DFT results

1. clean (110) surface of molybdenum, band of the C-H stretch of CH3 bonded to two Mo and Pt (the highest in wavenumber of 3 such; one mode per cell) at the reacting site after the step Pt(MeCp)Me3 → Pt(MeCp)Me2* + Me*, A_cell = 1.1 nm²: r2SCAN+rVV10 (remark: other bonds also changed, which the equation doesn't show; the product may have lower forms) bond length averaged over the stretching bonds 1.096 Å, k_∥ (Cartesian, interatomic, along the bond) 29.8 eV/Å²
2. amorphous InGaZnO4 surface with 6.9 OH groups per nm², band of the W-O stretch of O bonded to Ga and W (mixed with the Ga-O stretch of O bonded to Ga and W; one mode per cell) at the reacting site after the step O-WF5* + H2O → O-WF4(OH)* + HF (earlier: WF6 binds at O-H and loses F as HF), A_cell = 1.2 nm²: r2SCAN+rVV10 (remark: one small patch, and a learned potential made the glass; the product may have lower forms) bond length averaged over the stretching bonds 1.801 Å, k_∥ (Cartesian, interatomic, along the bond) 28.7 eV/Å², weight of the assigned motion in the band 73 %
3. β-Si3N4(0001) with NH2 and NH coverages of 6.0 and 6.0 nm⁻², band of the symmetric N-H stretch of weakly hydrogen-bonded NH2 bonded to Si (3 modes per cell) at the reacting site before the step N-H* + SiPh(OMe)3 → N-SiPh(OMe)2* + MeOH, A_cell = 1.5 nm²: rev-vdW-DF2 bond length averaged over the stretching bonds 1.021 Å
4. clean (0001) surface of ruthenium, band of the Si-C stretch of CH3 bonded to Si (one mode per cell) at the reacting site before the step Cl* + SiMe3* → SiMe3Cl (earlier: SiMe3Cl dissociates at its bond to Cl), A_cell = 1.0 nm²: rev-vdW-DF2 bond length averaged over the stretching bonds 1.900 Å
5. (2×1) Si(001) with H termination everywhere else, band of the symmetric Ge-Si stretch of Si bonded to two Cl and two Ge (mixed with the symmetric Si-Cl stretch of Cl bonded to Si; one mode per cell) at the reacting site after the step SiCl2(g) → SiCl2* (at the two atoms of one dimer (bare Ge and bare Ge)), A_cell = 2.4 nm²: r2SCAN+rVV10 (remark: the product may have lower forms) bond length averaged over the stretching bonds 2.337 Å, k_∥ (Cartesian, interatomic, along the bond) 9.2 eV/Å²
6. hydroxylated (101) face of α-cristobalite SiO2 with 4.9 OH nm⁻² present as single silanols, band of the antisymmetric Si-O stretch of O bonded to two Si (one mode per cell) at the reacting site before the step O-SiMe3* + GaMe3 → O-GaMe2* + SiMe4 (earlier: SiMe3(NMe2) binds at O-H and loses NMe2 as HNMe2), A_cell = 1.6 nm²: DFT (PBEsol) bond length averaged over the stretching bonds 1.637 Å
7. clean (111) surface of aluminum, band of the Al-Cl stretch of Cl bonded to Al (one mode per cell) at the reacting site before the step MoCl4* → MoCl3* + Cl* (earlier: MoCl5 dissociates at its bond to Cl), A_cell = 1.1 nm²: r2SCAN+rVV10 bond length averaged over the stretching bonds 2.170 Å, k_∥ (Cartesian, interatomic, along the bond) 10.2 eV/Å²
8. hydroxylated α-Al2O3(0001), with 15.3 bridging OH per nm², band of the O-H stretch of weakly hydrogen-bonded OH bonded to two Al (the lower in wavenumber of 2 such; one mode per cell) at the reacting site after the step O-SiMe3* + Al2Me6 → O-Al2Me5* + SiMe4 (earlier: SiMe3(NMe2) binds at O-H and loses NMe2 as HNMe2), 1.4 nm² cell: r2SCAN+rVV10 (remark: the product may have lower forms) bond length averaged over the stretching bonds 0.961 Å, k_∥ (Cartesian, interatomic, along the bond) 49.1 eV/Å², H···C hydrogen bond distance 2.46 Å
9. pristine GaN(10-10), band of the Si-N stretch of N bonded to three Ga and Si (mixed with the symmetric Ga-N stretch of N bonded to three Ga and Si; one mode per cell) at the reacting site after the step SiMe3(NMe2) → SiMe3* + NMe2*, A_cell = 1.0 nm²: DFT (PBEsol) (remark: the product may have lower forms) bond length averaged over the stretching bonds 1.812 Å
10. clean (111) surface of rhodium, band of the C-C stretch of CH bonded to two C and Rh (mixed with the bend of CH bonded to two C and Rh; the higher in wavenumber of 2 such; 2 modes per cell) at the reacting site before the step C5H5* + H* → CpH (earlier: CpH dissociates at a bond to H), A_cell = 1.0 nm²: rev-vdW-DF2 bond length averaged over the stretching bonds 1.464 Å
11. hydroxylated (-111) surface of monoclinic HfO2 with 2.3 terminal OH/nm² and 2.3 bridging OH/nm², band of the symmetric Si-Cl stretch of Cl bonded to Si (mixed with the Hf-O stretch of O bonded to three Hf and Si; skeletal bend at Si bonded to two Cl, two O and Si; the lower in wavenumber of 2 such; one mode per cell) at the reacting site after the step O-H* + Si2Cl6 → O-Si(SiCl3)Cl2* + HCl (SiCl3 = trichlorosilyl), A_cell = 1.3 nm²: rev-vdW-DF2 (remark: the product may have lower forms) bond length averaged over the stretching bonds 2.067 Å
12. H2S-covered zinc-blende ZnS(110) (one molecule per topmost Zn, degree of dissociation into SH and H equal to 1/3), band of the S-H stretch of hydrogen-bonded SH2 bonded to Zn (the higher in wavenumber of 2 such; one mode per cell), A_cell = 1.2 nm²: rev-vdW-DF2 bond length averaged over the stretching bonds 1.390 Å
13. clean (110) surface of tungsten, band of the antisymmetric C-H stretch of CH3 bonded to Si and W (2 modes per cell) at the reacting site after the step SiMe3(NMe2) → SiMe3* + NMe2*, A_cell = 1.1 nm²: rev-vdW-DF2 (remark: the product may have lower forms) bond length averaged over the stretching bonds 1.103 Å
14. hydroxylated hexagonal La2O3(0001) surface with 10.0 OH/nm², band of the O-H stretch of weakly hydrogen-bonded OH bonded to Hf and two La (one mode per cell) at the reacting site after the step O-H* + HfCl4 → O-HfCl3* + HCl, A_cell = 1.2 nm²: DFT (PBEsol) (remark: one of several forms of this termination; the product may have lower forms) bond length averaged over the stretching bonds 0.982 Å
15. clean (111) surface of iridium, band of the symmetric Si-F stretch of F bonded to Si (one mode per cell) at the reacting site before the step F* + SiF3* → SiF4 (earlier: SiF4 dissociates at its bond to F), A_cell = 1.0 nm²: rev-vdW-DF2 bond length averaged over the stretching bonds 1.609 Å
16. clean Si0.5Ge0.5(001)-(2×1) surface, band of the symmetric C-H stretch of CH3 bonded to Si (one mode per cell) at the reacting site after the step SiH3CH3(g) → SiH2CH3* + H* (at the two atoms of one dimer (bare Si and bare Si)), A_cell = 2.5 nm²: DFT (PBEsol) (remark: the product may have lower forms) bond length averaged over the stretching bonds 1.103 Å
17. hydroxylated m-ZrO2(-111) surface at a bridging OH coverage of 4.5 nm⁻², band of the Zr-O stretch of O bonded to Mo and Zr (mixed with the antisymmetric Zr-O stretch of O bonded to Mo and three Zr; Mo-O stretch of O bonded to Mo and three Zr; one mode per cell) at the reacting site after the step O-H* + MoO2Cl2 → O-MoO2Cl* + HCl, A_cell = 1.3 nm²: r2SCAN+rVV10 (remark: the product may have lower forms) bond length averaged over the stretching bonds 2.243 Å, k_∥ (Cartesian, interatomic, along the bond) 1.8 eV/Å²